Q: What does transition-state theory on r²SCAN+rVV10 give for the reaction Mo(CO)6 → Mo(CO)5* + CO at a full inhibitor layer of butylphosphonic acid (bound by BuPO3H2 + OH* → PC4H10O3* + H2O; 3.4 per nm²), less one molecule per cell, on amorphous SiO2 with 4.1 OH per nm² (1.45 nm² cell, gas at 10 Pa) (remark: not checked against measurements; from a constrained structure, not a true saddle; one patch of a glass that a learned potential made; the slab has a lower form; with estimated vibrations)?
A: The log10 of the frequency factor for reaction of the adsorbed molecule in s⁻¹ at 250 °C is 12.1 and the log10[k(250 °C)/s⁻¹] for the adsorbed precursor state reacting is -9.7.

Q: What does transition-state theory on r²SCAN+rVV10 give for the reaction OctPO3H2 → C8H18O3P* + H* (by C-H scission; OctPO3H2 = octylphosphonic acid) on bare W(110) surface (1.48 nm² slab cell, gas phase at 10 Pa) (remark: this method missed its lab check on sticking probabilities; crowded by its periodic images; with estimated vibrations)?
A: The log10 of the frequency factor for reaction of the adsorbed molecule in s⁻¹ at 250 °C is 13.3 and the log10[k(250 °C)/s⁻¹] for the adsorbed precursor state reacting is 6.4.